Task: estimate the PBE+U result for BaV2O4 (Pca21).
Answer: cell volume per atom 13.8 Å^3/atom